Calculated properties

At the HSE06@PBE level, Li2TaNbS6 in R3 shows a theoretical band gap of 1.4 eV.
According to DFT-PBE, GaAlN2 in P3m1, #156 (+3% biaxial strain in the (0001) plane) has a theoretical band gap of 2.5 eV.